(110) B3 aluminium phosphide surface, 5.8 Å film; PW91; EA 5.1 eV
Ta2NbGe6 (C222), (001) surface, 20.4 Å film; PBE; DOS within ~0.2 eV of EF 0.569 states/eV per atom
L10 PdPt (P4/mmm); SevenNet-0 (machine-learned potential); GH 46.32 GPa; aggregate Young's modulus Y (VRH) 128.2 GPa; mixing enthalpy (reference states: Pd and Pt, both in space group Fm3̄m) -32.63 meV per atom; Poisson's ratio (Voigt–Reuss–Hill average) 0.384; longitudinal wave velocity of the polycrystalline aggregate 3.913 km/s; isotropic aggregate VS 1.697 km/s
RhPb₂ (I4/mcm); WC; DOS within ~0.2 eV of EF 0.574 states/eV per atom
PbSi5C6 (P3m1), neutral C vacancy (site 1 of 6), 36-atom cell; r²SCAN (remark: doubtful: the moment doesn't fit the electron count, so bands are partly filled on this k-mesh); computed widest band gap in the vicinity of the Fermi level 0.677 eV; computed occupied-unoccupied gap 0.000 eV
nickel gallium sulfide (C2/m); rev-vdW-DF2; largest on-site spin moment 1.090 Bohr magnetons
perovskite RbVF₃, Sn on the vanadium site (Sn_V), 1 in 8; PBEsol; net spin magnetisation per cell 3 Bohr magnetons; largest on-site spin moment 2.529 Bohr magnetons
GaAl₂As₂P (P3m1), neutral P antisite on the Ga site (P_Ga), 24-atom cell; r²SCAN; mean outward NN displacement Δr around the defect 0.060 angstrom; largest host-atom relaxation distance 0.080 angstrom
Sr₂ZrTiO₆ (P4/m); MACE-MPA-0+D3(BJ) (machine-learned potential); GH 99.37 GPa; aggregate Young's modulus Y (VRH) 247.9 GPa; ω_max(Γ) of the simulation cell 774.8 cm⁻¹; Poisson's ratio (Voigt–Reuss–Hill average) 0.247; longitudinal wave velocity of the polycrystalline aggregate 7.540 km/s; isotropic aggregate VS 4.369 km/s
FeSb2 (Pnnm); PBE; DOS within ~0.2 eV of EF 0.796 states/eV per atom; spin polarization near the Fermi level -66.49 %; largest on-site spin moment 1.106 Bohr magnetons
hexagonal La2O3 (P-3m1), Hf substituting for La, 1 in 12; PBE; cell parameter a 3.910 angstrom; c 6.108 angstrom; avg. dopant–NN distance (7 neighbors) 2.234 angstrom; relative change in volume per atom -2.585 %
LaCo₃NiZn (P6̄m2); PBEsol; cell parameter a 4.986 angstrom; c 3.972 angstrom; theoretical density 8.540 g/cm^3; mean nearest-neighbour distance 2.518 angstrom; average distance d_avg from Ni to the 6 nearest atoms 2.441 angstrom; average distance d_avg from Co to the 6 nearest atoms 2.454 angstrom